Calculated properties

1. Ga3 Ni1 Rh4 in Pmmm, orthorhombic: r²SCAN bare plasma frequency ω_pl 3.61 eV, Fermi velocity v_F (rms) 4.63 ×10⁵ m/s, λ × ρ_0 21.2 ×10⁻¹⁶ Ω m², ħω_p,min 3.25 eV, ħω_p (max) 4.09 eV, product of resistivity and electron mean free path along the most favourable axis 15.1 ×10⁻¹⁶ Ω m²
2. Mg1 Sn1 Te2 in R-3m, rhombohedral: r²SCAN+rVV10 bare plasma frequency ω_pl 0.44 eV, Fermi velocity v_F (rms) 3.15 ×10⁵ m/s, λ × ρ_0 824 ×10⁻¹⁶ Ω m², ħω_p,min 0.42 eV, ħω_p (max) 0.48 eV, product of resistivity and electron mean free path along the most favourable axis 704 ×10⁻¹⁶ Ω m²